Computed values

1. oxygen vacancy with incorporated sulfur near the interface between amorphous Al₂O₃ and the amorphous InGaZn₄O₇ beneath it, a-Al₂O₃ side of interface 1, d = 0.2 Å: TASK (remark: one site in one model; one charge is only metastable; the glass itself may hold the carrier; includes a wider rearrangement of the stack; the same calculation in HSE06 missed its lab check) (+3/+2) charge transition level above the a-InGaZn₄O₇ VBM -0.83 eV